First-principles data

Crystal & Symmetry & Case & Theory & Remark & Result \\
\hline
Mo5Si3 & I4/mcm & W5Si3-type structure, in tension along [110], other stresses relaxed & DFT (PBEsol) & not checked against measurements; in r2SCAN an instability sets in before the peak & engineering tensile strain at the peak stress 20 % \\
cubic magnesium aluminium oxide & Fd3̄m & spinel structure, in tension along [110], other stresses relaxed & DFT (r2SCAN) & not checked against measurements; in r2SCAN an instability sets in before the peak & engineering tensile strain at the peak stress 32.5 % \\
SnO2 & P42/mnm & rutile-type structure, in tension along [110], other stresses relaxed & RPBE & not checked against measurements; in r2SCAN an instability sets in before the peak & engineering tensile strain at the peak stress 13.6 % \\
CoFe & Pm-3m & in tension along [111], other stresses relaxed & DFT (r2SCAN) & not checked against measurements; in PBEsol an instability sets in before the peak & engineering tensile strain at the peak stress 27.5 % \\
rhombohedral diantimony tritelluride & R3̄m & tetradymite structure, in tension along [2-1-10], other stresses relaxed & r2SCAN+rVV10 & not checked against measurements; in r2SCAN+rVV10 an instability sets in before the peak & engineering tensile strain at the peak stress 24.2 % \\
ZrN & Fm-3m & in tension along [210], other stresses relaxed & DFT (r2SCAN) & not checked against measurements & engineering tensile strain at the peak stress 15 % \\
cubic trinickel silicide & Pm3̄m & L12 structure, in tension along [110], other stresses relaxed & DFT (r2SCAN) & not checked against measurements; in r2SCAN an instability sets in before the peak & engineering tensile strain at the peak stress 9.3 % \\
orthorhombic elemental phosphorus & Cmce & black-phosphorus-type structure, axes a < c < b, in tension along [010], other stresses relaxed & r2SCAN+rVV10 & not checked against measurements; in r2SCAN+rVV10 an instability sets in before the peak & engineering tensile strain at the peak stress 12.5 % \\
hexagonal moly disilicide & P6₂22 & C40 structure, in tension along [0001], other stresses relaxed & RPBE & not checked against measurements; treated as a metal, though r2SCAN gives it a small gap; in r2SCAN an instability sets in before the peak & engineering tensile strain at the peak stress 27.5 % \\
aluminium nitride & P6₃mc & ordered alloy formed by replacing 1 out of every 8 Al atoms with Be, wurtzite structure, neutral Al7BeN8 cell of symmetry P3m1, in tension along [0001], other stresses relaxed & DFT (r2SCAN) & not checked against measurements; the cell distorts with no load, and only one orientation of that was followed; earlier instabilities weren't tested & engineering tensile strain at the peak stress 16.5 %; change in the ideal tensile strength from the pure host's -19.3 % \\
hexagonal osmium & P6₃/mmc & in tension along [2-1-10], other stresses relaxed & DFT (r2SCAN) & not checked against measurements & engineering tensile strain at the peak stress 12.5 % \\
rhombohedral gallium sesquioxide & R3̄c & corundum-type structure, in tension along [0001], other stresses relaxed & DFT (r2SCAN) & not checked against measurements; in r2SCAN an instability sets in before the peak & engineering tensile strain at the peak stress 20 % \\